Computed values

Compound; Case; Theory; Remark; Result
Ru(0001), with a quarter layer of O in hcp hollows (2×2); "C atom (in C6H5S; bonded to H and 2 C, and to Ru of the surface; C-C 1.44 to 1.45 Å, C-surface Ru 2.20 Å; one of 3 alike) of reacted PhSH (split into C6H5S (on O and Ru) and H (on Ru)), coverage 0.99 per nm²"; RPBE ΔSCF on r2SCAN+rVV10 geometries; "not checked against measurements; other products may be lower"; core-level C 1s binding-energy shift (relative to C bonded to H and 2 C in gaseous PhSH, a mean over 3 such atoms, after adding the adsorbate-free surface's work function) -1.22 eV
amorphous InGaZnO4 surface at a coverage of 6.9 OH per nm²; "C atom (in C2H6GaO; bonded to 3 H and C) of the adsorbed product of the step O-GaEt2* + H2O → O-GaEt(OH)* + C2H6 (earlier: GaEt3 binds at O-H and loses Et as C2H6), at a coverage of 0.86/nm²"; PBEsol ΔSCF on r2SCAN+rVV10 geometries; "not checked against measurements; one small patch, and a learned potential made the glass; the surface is metastable, as it has a lower form; the product may have lower forms"; BE(C 1s) − BE(C 1s of C bonded to 3 H and C in gaseous GaEt3) -0.78 eV